Calculated properties

crystal; symmetry; system; functional; remark; result
hydrogen interstitial near the h-BN–1L WSe2 interface; -; 0.5 Å into the monolayer WSe2 from interface 2, bonded to 1 N at charge +1, bonded to 1 B at charge -1, Fermi level at the VBM of monolayer WSe2, against H2 molecules; r2SCAN+rVV10; "one site in one model; includes a wider rearrangement of the stack; not converged with the cell's size; not checked against measurements"; formation energy, charge state +1 0.63 eV
hafnon (hafnium silicate); -; Si-site K, μ_i = μ_i(pure element) for every species; HSE; not checked against measurements; "midgap formation energy 11.12 eV; lowest-formation-energy charge state at midgap -3 e; E_form at the VBM (q = +3) 8.29 eV; E_form at the VBM (q = +2) 9.18 eV; E_form at the VBM (q = +1) 10.52 eV; E_form at the VBM (q = 0) 12.93 eV"
Si(100)-(2×1) slab fully Cl-capped at the dimers, one Cl per dimer atom; -; "etch step (*Ge)SiCl3 + *Si-Cl → *Ge-*Si + SiCl4(g), where the two that stay were already bonded before the step (SiCl4 leaving, with a neighbour's Cl; once the site has reacted with 2 Cl2; Ge in place of two of the site's Si neighbours), periodic surface cell, 1.18 nm² in area"; HSE06-D3(BJ)//r2SCAN+rVV10; "not checked against measurements; includes the strain of a crowded layer"; surface reaction energy before product desorption -0.69 eV
Al(CH3) adsorbed on the η2-phase CuAl (001) surface, Al/Cu-terminated, in the b < c < a cell setting; -; slab area 1.23 × 10⁻¹⁴ cm² per cell; rev-vdW-DF2; "not checked against measurements; the surface itself rearranges; at best metastable in rev-vdW-DF2"; E_f per adsorbate at 11.4 nm⁻² (average, referenced to Al(s), CH4(g) and H2(g)) 0.69 eV
rhombohedral BaTiO3; R3m; Ta on Ba's site, in the growth that favours it most, with chemical potentials relative to the elements of -0.69 eV for Ta and -2.32 eV for Ba; r2SCAN with HSE06 band edges + a polaron self-interaction correction; not checked against measurements; E_form at the VBM (q = +2) -3.33 eV
reaction HCl* → Cl* + H* on Ru/Si-terminated CsCl-type RuSi(110) precovered with 3.1 Cl per nm²; -; slab area 0.97 × 10⁻¹⁴ cm² per cell; RPBE//rev-vdW-DF2; -; "activation barrier for the back reaction starting from separately adsorbed products 0.94 eV; transition-state destabilisation relative to the clean surface, both energies referenced to the gas (positive = less stable) 0.02 eV"
the gas-phase reaction CHCCHCCO → CHCCCCO + H; -; -; r2SCAN+rVV10//PBE0-D3(BJ); -; enthalpy change for the reaction at 298 K 310.7 kJ/mol
amorphous In-Ga-O with In:Ga = 1:2; -; "H atom (neighbours Ga at 1.70 Å (which has 4 O), Ga at 1.90 Å (4 O), In at 2.38 Å (4 O); nearest O at 2.43 and 2.48 Å) at an O vacancy holding one H (charge +1; as H on metal; the missing O was bonded to 1 In and 3 Ga; nearest metals Ga at 1.9 Å, Ga at 1.9 Å, Ga at 2.2 Å, In at 2.3 Å and Ga at 3.4 Å)"; LAK on r2SCAN geometries; "such values missed their lab check, which had only other elements; a learned potential made the glass"; "²H quadrupole coupling C_Q (eQV_zz/h) 0.068 MHz; η (EFG) 0.19"
reactant complex of the gas-phase abstraction Pt(CH3)3Cp + NH2 → Pt(CH2)(CH3)2Cp + NH3; -; total electron spin 1/2; ωB97M-V//ωB97X-D3(BJ); not checked against measurements; 298 K enthalpy referenced to the isolated reactants -9.1 kJ/mol
HfO2; Pca21; Mg on Hf's site, net spin 1 μB at charge +1 and 0 μB at charge 0, in a metastable form at charge 0; DD-r2SCAN; "the same atoms are lower as another defect; such values missed their lab check"; emission FWHM at 0 K for electron capture in charge state +1 0.58 eV
aqueous conversion of [Ge(C4H3O5)(OH)3]²⁻ (trigonal bipyramidal, singlet, ligand bound by 1 alcohol O and 1 carboxyl O) to [Ge(C4H3O5)(OH)3(H2O)]²⁻ (octahedral, singlet, ligand bound by 1 alcohol O and 1 carboxyl O); -; "balanced by liquid water; ligand, in any protonation state: L-malate"; r2SCAN-D4/SMD//B3LYP-D4 with no outer waters; not checked against measurements; standard Gibbs energy change at 25 °C 18.9 kJ/mol
amorphous In-Ga-O with In:Ga = 1:5; -; "O atom (bonded to 1 In and 2 Ga; 2.68 Å from the defect) at interstitial H (charge -1; as H on metal; nearest metals Ga at 1.5 Å, In at 2.3 Å, Ga at 2.3 Å, Ga at 3.5 Å and Ga at 3.5 Å)"; LAK on r2SCAN geometries; "such values missed their lab check; a learned potential made the glass; usually not the lowest form at this charge; includes a lasting rearrangement of the glass"; ¹⁷O quadrupole coupling C_Q (eQV_zz/h) 4.26 MHz